| Crystal | Space group | Functional | Remark | ΔE_mix vs. R3 Na2PbCdCl6 and R3 Ag2PbCdCl6 [meV atom⁻¹] |
|---|---|---|---|---|
| NaAgPbCdCl6 | R3, #146 | r2SCAN+D3(BJ) | doubtful: it includes the strain energy of another functional's geometry | 0.795 |